Simulation summary

Y₆Ir₂AuTe₃ (C2/m, monoclinic) was studied in r2SCAN+rVV10, where its ρλ product along the least favorable axis equals 32.2 ×10⁻¹⁶ Ω m².